{"compound": "clean W(110)", "system": "reaction Mo(NMe2)4 → C8H23MoN4* + H* (by C-H scission; Mo(NMe2)4 = tetrakis(dimethylamido)molybdenum) at a full inhibitor layer of (dimethylamino)trimethylsilane (bound by SiMe3(NMe2) → SiC5H14N* + ½ H2; 2.0 per nm²), lateral cell area: 1.48 nm²", "method": "optB88-vdW//r²SCAN+rVV10", "remark": "not checked against measurements; a product has no bond to the surface, and might desorb", "final-state energy with products adsorbed, relative to reactants at infinite separation [eV]": -0.83}
{"compound": "Mo(110), with half a layer of O in threefold hollows (2×1)", "system": "reaction H2 → H* + H* (on the surface's metal atoms), 1.12 nm² cell", "method": "rev-vdW-DF2//r²SCAN+rVV10", "remark": "not checked against measurements", "final-state energy with products adsorbed, relative to reactants at infinite separation [eV]": -0.77}
{"compound": "TiN(111), with a full layer of O in the places of the next N, and H on one O in three", "system": "reaction O-H* + Ru(chd)(CO)3 → O-Ru(CO)3(chd·H)* (Ru(chd)(CO)3 = tricarbonyl(1,3-cyclohexadiene)ruthenium), 0.93 nm² cell", "method": "RPBE//r²SCAN+rVV10", "remark": "not checked against measurements", "final-state energy with products adsorbed, relative to reactants at infinite separation [eV]": 1.29}
{"compound": "a-SiO2 with an OH site density of 4.1 sites/nm²", "system": "reaction [C4H7O2]* + Ru(tmm)(CO)3 → [C4H7O2]Ru(tmm)(CO)2* + CO (Ru(tmm)(CO)3 = tricarbonyl(trimethylenemethane)ruthenium) at a full inhibitor layer of butanoic acid (bound by nPrCOOH + OH* → C4H7O2* + H2O; 3.4 per nm²), lateral cell area: 1.45 nm²", "method": "rev-vdW-DF2//r²SCAN+rVV10", "remark": "not checked against measurements; one patch of a glass that a learned potential made; the slab has a lower form", "final-state energy with products adsorbed, relative to reactants at infinite separation [eV]": 1.00, "ΔE_rxn (separated reactants → separated products) [eV]": 1.18}
{"compound": "decomposition of surface-bound SiCl to Cl* and Si* on Si-terminated TaSi2 (10-12)", "method": "RPBE//rev-vdW-DF2", "remark": "not checked against measurements", "ΔE of reaction with adsorbates at infinite separation [eV]": 0.01}
{"compound": "the reaction hfac* + CH3OH* → Hhfac* + CH3O* on Ru(0001)", "system": "Hhfac: hexafluoroacetylacetone (enol), hfac: hexafluoroacetylacetonate", "method": "r²SCAN+rVV10//rev-vdW-DF2", "remark": "not checked against measurements", "ΔE of reaction with adsorbates at infinite separation [eV]": -0.22}
{"compound": "otherwise H-covered Si(110)", "system": "reaction GeH3* + H* → GeH2* + H2(g) (elimination from an adsorbed fragment; the group's H leaves with the other site's H) at two bonded surface atoms (Si-GeH3 and Si-H), 1.25 nm² cell", "method": "HSE06-D3(BJ)//r²SCAN+rVV10", "remark": "not checked against measurements; the path's product lies well above the lowest", "reaction energy to the separated products [eV]": 2.41, "E_rxn, adsorbed final state, no desorption [eV]": 2.29, "ΔE_des of the gaseous product [eV]": 0.11}
{"compound": "the reaction acac* + HCOOH* → Hacac* + HCOO* on Ir(211)", "system": "Hacac: acetylacetone (enol), acac: acetylacetonate", "method": "r²SCAN+rVV10//rev-vdW-DF2", "remark": "not checked against measurements", "ΔE of reaction with adsorbates at infinite separation [eV]": -0.70}
{"compound": "CCCHCCF_ads → CCCHCC_ads + F_ads on aluminum-terminated theta-phase CuAl2(001)", "method": "r²SCAN+rVV10//rev-vdW-DF2", "remark": "not checked against measurements", "ΔE of reaction with adsorbates at infinite separation [eV]": -1.46}
{"compound": "conversion of Ta(CH3CH(CH2)CH3)I4* + H* to TaI4* + CH3CH(CH3)CH3* over the Al-terminated (110) surface of Al3Ta", "method": "rev-vdW-DF2", "remark": "this method puts whole depositions too far uphill", "ΔE of reaction with adsorbates at infinite separation [eV]": -1.70}
{"compound": "amorphous Al2O3 with 7.2 OH per nm²", "system": "reaction Mo(C6H6)2 → Mo(C6H6)* + C6H6 at a full inhibitor layer of acetylacetone (enol) (bound by Hacac + OH* → C5H7O2* + H2O; 3.6 per nm²), 1.11 nm² cell", "method": "rev-vdW-DF2//r²SCAN+rVV10", "remark": "not checked against measurements; a structure isn't fully relaxed; one patch of a glass that a learned potential made; the slab has a lower form", "final-state energy with products adsorbed, relative to reactants at infinite separation [eV]": 0.74, "ΔE_rxn (separated reactants → separated products) [eV]": 1.22}
{"compound": "MoOCl3* → MoCl3* + O* on the Si-terminated tetragonal MoSi2(112) surface", "method": "RPBE//rev-vdW-DF2", "remark": "this method puts whole depositions too far uphill", "ΔE of reaction with adsorbates at infinite separation [eV]": -1.28}
{"compound": "*CF2C(O)CHC(CF)O → *CC(O)CHC(CF2)O + *F over Cu(111)", "method": "r²SCAN+rVV10//rev-vdW-DF2", "remark": "not checked against measurements", "ΔE of reaction with adsorbates at infinite separation [eV]": -0.49}
{"compound": "Ta(NH2)Cl4* dissociation to Ta(NH)Cl4* + H* over ε-TaN(10-11) with N termination", "method": "rev-vdW-DF2", "remark": "this method puts whole depositions too far uphill; a bond is so stretched that an adsorbate may be little more than its pieces", "ΔE of reaction with adsorbates at infinite separation [eV]": -1.05}
{"compound": "the reaction Mo(NH)F3* → MoF3* + NH* on Mo/N-terminated β-Mo2N(001)", "method": "RPBE//rev-vdW-DF2", "remark": "this method puts whole depositions too far uphill", "ΔE of reaction with adsorbates at infinite separation [eV]": 0.59}
{"compound": "reaction cod* → cyclo[CH2CH2CHCHCH2CHCHCH]* + H* on Rh(211)", "system": "cod: 1,5-cyclooctadiene", "method": "rev-vdW-DF2", "remark": "not checked against measurements", "ΔE of reaction with adsorbates at infinite separation [eV]": -0.40}